MoO2I2 + HCOOH → MoO2(HCOO)I + HI (gas-phase protonolysis) / transition-state theory with Eckart tunneling on r²SCAN-D4//ωB97X-D3(BJ) (remark: the same calculation in ωB97M-V missed its lab check on rates) / log10 of the rate constant in cm³ molecule⁻¹ s⁻¹ (100 °C, high-pressure limit) -21.0 / log10 of the rate constant in cm³ molecule⁻¹ s⁻¹ (200 °C, high-pressure limit) -19.6 / log10 of the rate constant in cm³ molecule⁻¹ s⁻¹ (300 °C, high-pressure limit) -18.7 / log10 of the rate constant in cm³ molecule⁻¹ s⁻¹ (400 °C, high-pressure limit) -18.0
diamond-cubic Ge (space group Fd-3m), Y on Ge's site, charge -1, Y relaxed off the site / DFT-PBEsol (remark: from a small supercell, whose images affect the defect strongly; the host's gap nearly or wholly closes in this functional; rough, as an atom is too loosely held to be harmonic; rough, as it relaxed to another structure than r2SCAN's; that move may be an artifact of one k-point; rough, as its distortion may be an artifact of one k-point) / stretching force constant between Y and Ge (the nearest Ge among the neighbors of Y and of its starting site) 5.2 eV/Å² / stretching force constant between Y and Ge (the 2nd nearest Ge among the neighbors of Y and of its starting site) 5.0 eV/Å² / stretching force constant between Y and Ge (the 3rd nearest Ge among the neighbors of Y and of its starting site) 3.0 eV/Å² / stretching force constant between Y and Ge (the 4th nearest Ge among the neighbors of Y and of its starting site) 3.6 eV/Å² / stretching force constant between Y and Ge (the 5th nearest Ge among the neighbors of Y and of its starting site) 1.9 eV/Å² / stretching force constant between Y and Ge (the 6th nearest Ge among the neighbors of Y and of its starting site) 0.8 eV/Å²